{"compound": "α-cristobalite SiO2(101) surface with 4.9 single silanol groups/nm²", "system": "reaction Al-O-H* + Zr(NMe2)4 → Al-O-Zr(NMe2)3* + HNMe2 (next cycle's ligand exchange; following O-H* + AlMe3 → O-AlMe2* + CH4 and then O-AlMe2* + H2O → O-AlMe(OH)* + CH4 and then O-AlMe(OH)* + H2O → O-Al(OH)2* + CH4; the grafted Al is bonded to one O and one OH of the surface), 1.63 nm² surface cell", "method": "RPBE//r2SCAN+rVV10", "remark": "r2SCAN+rVV10 missed its lab check on barriers; a lower path may exist; other bonds change too; the starting surface has a lower form", "barrier height ΔE‡ referenced to the adsorbed reactant state [eV]": 0.58, "saddle-point energy relative to the reactant asymptote [eV]": 0.03, "reverse barrier from the adsorbed products [eV]": 1.10, "largest energy rise from any state to any later state along the reaction coordinate, including product desorption [eV]": 0.75}
{"compound": "H-Ge(111) surface with each top Ge atom singly terminated", "system": "etch step (*Ge)GeBr3 + H2O(g) → *GeH + GeBr3(OH)(g) (H2O breaking the last Ge-Ge back bond), 1.25 nm² supercell", "method": "rev-vdW-DF2//r2SCAN+rVV10", "remark": "r2SCAN+rVV10 missed its lab check on barriers; a barrierless path may exist; a lower path may exist", "ΔE‡ relative to the adsorbed reactants [eV]": 2.07, "saddle-point energy relative to the separated-reactant asymptote [eV]": 1.82, "reverse barrier from the adsorbed products [eV]": 1.28, "overall activation barrier including desorption (largest uphill energy difference from any state to a later one) [eV]": 2.07}
{"compound": "β-Si3N4(0001) terminated with 6.0 NH2 and 6.0 NH groups per nm²", "system": "reaction N-ZrCl3* + NH3 + NH3 → N-ZrCl2(NH2)* + NH3·HCl (co-reactant's ligand exchange; following N-H* + ZrCl4 → N-ZrCl3* + HCl; the grafted Zr is bonded to one N and three NH2 of the surface), surface cell area 1.50 nm²", "method": "r2SCAN+rVV10", "remark": "this method missed its lab check on barriers", "forward reaction barrier from the adsorbed state [eV]": 0.60, "ΔE_TS with reactants at infinite separation as reference [eV]": -0.31, "reverse barrier relative to an intermediate state [eV]": 0.39}